Calculated properties

triclinic CuGeF6 (space group P-1, no. 2); hybrid DFT (HSE06); softest optical mode frequency at q = 0 (negative if unstable) 89.28 cm^-1